Calculated properties

At the DD-RSH-CAM level, Mg on the Sm site in Sm2Ti2O5S2 (I4/mmm, no. 139) (remark: further charges may be stable; 4f levels left out) shows a (0/-) defect level above the top of the valence band of 0.30 eV and a (0/-) defect level below the bottom of the conduction band of 2.40 eV.

At the DFT-r2SCAN level, the (101) surface of Sr3BCNCl2 (Pnma) (ending in half a plane of Sr over C, half a plane of Sr and Cl, from the bulk band edges) shows a CBM depth below vacuum of 0.9 eV.

According to DFT-r2SCAN, a hole trapped by its own lattice distortion in Ag3BiO3 (I41) has an EST of 0.11 eV, an energy level above the valence band maximum of 0.27 eV and a structural distortion energy ΔE_dist of 0.16 eV.

At the DFT-HSE06 level, the C_As–C_As complex in zinc-blende aluminium arsenide (F-43m) shows an E_bind for C_As⁻ + C_As⁻ → (C_As–C_As)²⁻ (energy released on pairing) of -0.62 eV.